First-principles data

Within HSE, chalcopyrite AGS [I-42d] is found to have a calculated direct gap Eg^dir of 2.29 eV. In experiments on it, the band gap is 2.62 eV (298 K).